First-principles data

Q: What does DFT (LDA) give for a thin (010)-oriented layer of Ca₂AgSi (roughly 8 angstroms thick, using the ordered phase's crystallographic axes, outermost silver atoms replaced by mercury)?
A: The density of states within about 0.2 eV of the Fermi level is 0.625 states/eV per atom.

Q: What does DFT-PBE give for the (110) surface of zinc-blende HfC (F-43m) (3.5 Å film)?
A: The ionization energy is 3.8 eV.

Q: What does DFT-PBE give for magnesium substituting for lithium (Mg_Li) (3-fold site) in Li₂ZrMoO₆ (R3) (site fraction 1/8)?
A: The lattice constant a is 5.222 Å, the lattice constant c is 14.09 Å, the mean distance from the doped site to its 3 nearest neighbours is 2.023 Å and the change in volume per atom is 0.421 %.

Q: What does PBEsol+D3 give for a two-dimensional crystal of tetradymite-type Sb₂SeTe₂ (R-3m) (thickness 1 layer)?
A: The electron affinity is 4.1 eV.